Calculated properties

Pa2BrCl8 (space group C2/m) / r2SCAN+rVV10 shifted to the HSE06 gap / refractive index at 589 nm (at 25° from c): 1.50 / refractive index at 589 nm (at 16° from a): 1.86 / refractive index at 589 nm (along b): 1.97
RbTl2In3Br6 (space group C2/m) / r2SCAN+rVV10 shifted to the HSE06 gap / refractive index at 589 nm (at 7° from a): 2.35 / refractive index at 589 nm (nearly perpendicular to the ab plane): 2.36 / refractive index at 589 nm (along b): 2.37
Be2TeS (space group I-42d) / r2SCAN shifted to the HSE06 gap / refractive index at 589 nm (across c): 2.60 / refractive index at 589 nm (along c): 2.59
C6S4I4 (space group P-1) / r2SCAN+rVV10 shifted to the HSE06 gap / refractive index at 589 nm (at 10° from a): 1.97 / refractive index at 589 nm (at 20° from c): 2.50 / refractive index at 589 nm (at 20° from b): 2.58
KCuCoBr5 (space group C2/c) / r2SCAN+U+rVV10 shifted to the HSE06 gap / refractive index at 589 nm (at 6° from c): 1.48 / refractive index at 589 nm (along b): 1.92 / refractive index at 589 nm (nearly perpendicular to the bc plane): 2.00
BaSnF4 (space group R-3m) / r2SCAN shifted to the HSE06 gap / refractive index at 589 nm (across c): 1.75 / refractive index at 589 nm (along c): 1.73
Li5SbSe4 (space group Immm) / r2SCAN shifted to the HSE06 gap / refractive index at 589 nm (along a): 3.28 / refractive index at 589 nm (along b): 3.15 / refractive index at 589 nm (along c): 3.05
C11H15ClN2O3S (space group P-1) / r2SCAN+rVV10 shifted to the HSE06 gap / refractive index at 589 nm (at 35° from b): 1.59 / refractive index at 589 nm (at 48° from a): 1.80 / refractive index at 589 nm (at 43° from a): 1.89
YMgCrS4 (space group Imma) / r2SCAN shifted to the HSE06 gap / refractive index at 589 nm (along a): 2.68 / refractive index at 589 nm (along b): 2.60 / refractive index at 589 nm (along c): 2.60
Tl2Ag2ZrS4 (space group C2/m) / r2SCAN shifted to the HSE06 gap / refractive index at 589 nm (along b): 3.29 / refractive index at 589 nm (nearly perpendicular to the ab plane): 3.36 / refractive index at 589 nm (at 9° from a): 3.74
In2F3 (space group C2/m) / r2SCAN shifted to the HSE06 gap / refractive index at 589 nm (at 44° from a): 2.10 / refractive index at 589 nm (along b): 2.32 / refractive index at 589 nm (at 21° from c): 2.33
PtTiO4 (space group I41md) / r2SCAN shifted to the HSE06 gap / refractive index at 589 nm (across c): 2.75 / refractive index at 589 nm (along c): 2.96
C4H4N8 (space group P21/c) / r2SCAN+rVV10 shifted to the HSE06 gap / refractive index at 589 nm (at 33° from a): 1.64 / refractive index at 589 nm (at 57° from c): 1.87 / refractive index at 589 nm (along b): 2.06
K2AgAsBr6 (space group R-3) / r2SCAN+rVV10 shifted to the HSE06 gap / refractive index at 589 nm (across c): 2.59 / refractive index at 589 nm (along c): 2.63
SrMg2VF8 (space group Cmmm) / r2SCAN+U shifted to the HSE06 gap / refractive index at 589 nm (along a): 1.44 / refractive index at 589 nm (along b): 1.44 / refractive index at 589 nm (along c): 1.47
ScPaGeO6 (space group P-31c) / r2SCAN shifted to the HSE06 gap / refractive index at 589 nm (across c): 2.08 / refractive index at 589 nm (along c): 2.06